First-principles data

## reaction Ru(dmbd)(CO)3* → Ru(CH3C(CH)C(CH2)CH3)(CO)3* + H* on Ru(10-15), dmbd: 2,3-dimethylbutadiene
harmonic transition-state theory on rev-vdW-DF2 results
remark: this method missed its lab check on barriers; it probably has a faster way to split
log₁₀ of the forward rate constant kf (s⁻¹) at 200 °C: 1.8
log₁₀ of the forward rate constant kf (s⁻¹) at 300 °C: 3.9
log₁₀ of the forward rate constant kf (s⁻¹) at 400 °C: 5.4
base-10 logarithm of the per-site reverse rate constant in s⁻¹ at 300 °C and unit coverages: -12.7
base-10 logarithm of the reactive sticking coefficient at 300 °C: 0.0

## elementary step CH₃OH* + Br* → CH₃O* + HBr* on Mo(111)
harmonic transition-state theory on optB88-vdW//rev-vdW-DF2 results
remark: the same calculation in rev-vdW-DF2 missed its lab check on barriers
log10 k_fwd (s⁻¹ per site, unit coverages) at 200 °C: -0.5
log10 k_fwd (s⁻¹ per site, unit coverages) at 300 °C: 2.0
log10 k_fwd (s⁻¹ per site, unit coverages) at 400 °C: 3.8
base-10 logarithm of the per-site reverse rate constant in s⁻¹ at 300 °C and unit coverages: 12.7

## the reaction Rh(CH2CHCH2)2* → Rh(CH2CHCH2)(CH2CHCH)* + H* on Rh(111)
harmonic transition-state theory on RPBE//rev-vdW-DF2 results
log₁₀ of the forward rate constant kf (s⁻¹) at 200 °C: 8.4
log₁₀ of the forward rate constant kf (s⁻¹) at 300 °C: 9.1
log₁₀ of the forward rate constant kf (s⁻¹) at 400 °C: 9.6
base-10 logarithm of the per-site reverse rate constant in s⁻¹ at 300 °C and unit coverages: 5.7